DFT results

crystal & space group & case & functional & remark & highest Γ-point phonon frequency [cm⁻¹] \\
\hline
Pb3Hg2S3Te2 & I-4m2 & - & PET-MAD-S 1.6 (machine-learned potential) & without LO-TO splitting & 233 \\
LiAg$_{2}$MoO$_{3}$F$_{3}$ & R3, No. 146 & - & PET-OMat-S (machine-learned potential) & without LO-TO splitting & 803 \\
Na$_{4}$UO$_{5}$ & I4/m, No. 87 & +2.25% uniaxial strain along [001] & DFT-PBEsol & without LO-TO splitting & 672 \\
4H-GeC & P6$_{3}$mc, No. 186 & -1.5% uniaxial strain along [0001] & r2SCAN+D3(BJ)-ATM & without LO-TO splitting & 814 \\
Mo$_{3}$NbCN$_{3}$ & Amm2, No. 38 & - & PET-OMat-S (machine-learned potential) & without LO-TO splitting & 607 \\
Sc$_{2}$CoPb & P4/mmm, No. 123 & - & MACE-MPA-0 (machine-learned potential) & without LO-TO splitting & 223 \\
AgHgInTe3 & Cm & - & MACE-MPA-0 (machine-learned potential) & without LO-TO splitting & 159 \\
MgTiFe4 & F-43m & - & r2SCAN+rVV10 & doubtful; without LO-TO splitting & 335 \\
Ti$_{5}$In & Cmmm, No. 65 & - & PET-MAD-S 1.6 (machine-learned potential) & without LO-TO splitting & 231 \\
C10HgMn2O10 & P-1 & +3% biaxial strain in the (010) plane & rVV10 & without LO-TO splitting & 2047 \\
CrTi$_{3}$P$_{4}$ & P2/m, No. 10 & - & PET-OMat-S (machine-learned potential) & not the ground state; without LO-TO splitting & 366 \\
MgPt$_{2}$ & Fd$\bar{3}$m, No. 227 & - & DFT (LDA) & without LO-TO splitting & 281 \\
MnCo$_{2}$Al$_{3}$ & P4/mmm, No. 123 & - & DFT-PBEsol & without LO-TO splitting & 411 \\
Cs$_{2}$UO$_{4}$ & I4/mmm, No. 139 & +2.25% biaxial strain in the (001) plane, other dimensions held & DFT-r2SCAN & without LO-TO splitting & 689 \\
TiCrMn$_{2}$Rh$_{12}$ & I4/mmm, No. 139 & - & PET-OMat-S (machine-learned potential) & without LO-TO splitting & 247 \\
MnFe$_{2}$Pt$_{2}$Co & P4/mmm, No. 123 & - & PET-OMat-S (machine-learned potential) & without LO-TO splitting & 245 \\
Zn$_{2}$AlNS$_{2}$ & Cmc2$_{1}$, No. 36 & - & DFT-PBEsol & without LO-TO splitting & 756 \\
Sc2Sn2O7 & C2/m & - & DFT-PBEsol & without LO-TO splitting & 936 \\
Nb$_{3}$Mn$_{5}$Co$_{3}$Ga & P3m1, No. 156 & - & DFT-PBEsol & without LO-TO splitting & 372 \\
Na$_{2}$MgH$_{4}$ & I4/mmm, No. 139 & - & DFT-r2SCAN & without LO-TO splitting & 1523 \\
BaCaSn$_{2}$O$_{6}$ & Amm2, No. 38 & - & SevenNet-l3i5 (machine-learned potential) & without LO-TO splitting & 723 \\
Sr$_{2}$PtCd$_{3}$Ga$_{4}$ & P$\bar{4}$m2, No. 115 & - & PET-OMat-S (machine-learned potential) & without LO-TO splitting & 190 \\
Cd$_{4}$S$_{2}$SeTe & P3m1, No. 156 & - & DFT-PBEsol & without LO-TO splitting & 285 \\
HfGeO$_{4}$ & I$\bar{4}$m2, No. 119 & - & DFT-PBEsol & without LO-TO splitting & 733 \\
PdSi$_{2}$ & Fm$\bar{3}$m, No. 225 & - & PET-MAD-S 1.6 (machine-learned potential) & without LO-TO splitting & 254 \\
TiFe$_{2}$Al & P4/mmm, No. 123 & -2.25% biaxial strain in the (100) plane & EAM (force field) & without LO-TO splitting & 271 \\
Cd$_{6}$Mg$_{2}$Se$_{5}$Te$_{3}$ & P3m1, No. 156 & - & PET-OMAD-S (machine-learned potential) & without LO-TO splitting & 298 \\
K$_{3}$Rb$_{3}$H$_{4}$Cl$_{2}$ & C2, No. 5 & - & HISS & without LO-TO splitting & 659 \\
Cu$_{4}$S$_{3}$Se & P$\bar{4}$m2, No. 115 & - & MACE-MPA-0 (machine-learned potential) & without LO-TO splitting & 276 \\
TlNa$_{2}$Bi & Pmmn, No. 59 & - & SG4 & without LO-TO splitting & 174 \\
BiGaTeO$_{6}$ & P312, No. 149 & - & DFT-PBEsol & without LO-TO splitting & 680 \\
Ta$_{4}$Nb$_{2}$C$_{3}$ & P3m1, No. 156 & - & PET-OMat-S (machine-learned potential) & without LO-TO splitting & 632 \\